Calculated properties

the reaction Rh(acac)3* → Rh(acac)2* + acac* on Si-terminated MnP-type RhSi(011) (axes b < a < c) (acac: acetylacetonate) was studied in rev-vdW-DF2 (remark: this method puts whole depositions too far uphill), where its surface reaction energy ΔE, each adsorbate in its own cell equals -3.26 eV.
N at the symmetric Σ7 (213̄0)[0001] tilt GB in hexagonal close-packed Ru (1.64 solute atoms/nm²) was studied in RPBE (remark: the same calculation in r2SCAN missed its lab check), where its energy change on moving the solute from its most stable bulk Ru site to the most stable segregation site (negative if bound) equals -1.58 eV.
Within RPBE//rev-vdW-DF2, isomerization of cyclic CCHCHCHCHCH(ads) to CHCHCHCHCCH(ads) over N/Ti-terminated TiN (100) is found to have an activation energy (E_a) relative to the adsorbed reactant state of 3.51 eV.
A surface Co atom (bonded to 7 Si, and to N of the adsorbate; 0.6 Å below the adsorbate-free surface's top heavy atom) beside intact adsorbed N2O on (111)-oriented CoSi₂ with a bare surface ending in the atomic planes Si, Co, Si (areal coverage of 0.91 per square nanometer) was studied in RPBE ΔSCF on r2SCAN+rVV10 geometries (remark: its lab check passed, but had no case like this; its calibration, in a metal, may not carry over; at best metastable, as a reacted form is lower), where its Co 2p3/2 core-electron binding energy (CEBE) from E_F on a scale anchored to one measured line equals 778.66 eV.
Within rev-vdW-DF2 on r2SCAN+rVV10 geometries, one CH4 molecule in bond-switching model of amorphous SiO₂ at normal density (at one cell's limiting aperture, a ring window of 8 Si and 8 O atoms, centered 2.13 Å from the closest atom of the undeformed glass, nearest contact H–O 2.18 Å) (remark: not checked against measurements; the glass is a bond-switching model) is found to have a permeation barrier (highest point on the lowest-barrier path through the glass, relative to the free gas) of 1.44 eV and a migration energy E_m (deepest site to the peak of the lowest-barrier path across the glass) of 1.71 eV.
Within CCSD(T)//PBE0-D3(BJ), the gas-phase reaction CuCp + H2O → Cu(OH) + CpH (remark: not checked against measurements; a large T1 diagnostic) is found to have a reaction enthalpy at 298 K of 90.7 kJ/mol.
Within r2SCAN+rVV10, BuOH adsorbed on bare Mo(110) (0.89 intact molecules per nm²) is found to have a distortion energy of the surface on adsorption of 0.07 eV, a deformation energy of the adsorbate of 0.05 eV, an interaction energy of the deformed adsorbate and surface of -1.40 eV and an E_ads,nl (nonlocal dispersion part of the adsorption energy) of -0.45 eV.
Within PBE0-D3(BJ)/SMD//B3LYP-D4, the aqueous cleavage of the Si-O bond of Si(OSiH3)3-OH (a cluster model of SiO2) by HF2⁻ (3 further explicit waters, etchant at 1 mol/L, associative path) (remark: this method missed its lab check; the change with temperature is unreliable) is found to have a log10 of the per-bond transition state theory rate in s⁻¹ at 80 °C in 1 M etchant of 2.8.